When Ca2 Cu4 S1 Se3 (Cm) is calculated with PBEsol+U (remark: doubtful: it includes the strain energy of another functional's geometry), the CaCu2S2–CaCu2Se2 mixing energy (P-3m1 endmembers as reference) is 5.197 meV/atom.